DFT results

formula & space group & case & theory & remark & result \\
\hline
zinc monoxide (ZnO) & - & Ir-on-Zn substitution, +2 charge state, S = 1/2, symmetry close to Cs & DD-PBE0 on HSE06 geometries & sensitive to the k-mesh & net spin magnetization summed over all Ir sites 0.64 electrons; net spin magnetization summed over all O sites 0.33 electrons; net spin magnetization summed over all Zn sites 0.03 electrons \\
monoclinic ZrO2 & P21/c & Ir on Zr's site, charge 0, spin 1/2, about C1 symmetry & DD-PBE0 on HSE06 geometries & - & net spin magnetization summed over all Ir sites 0.74 electrons; net spin magnetization summed over all O sites 0.24 electrons; net spin magnetization summed over all Zr sites 0.02 electrons \\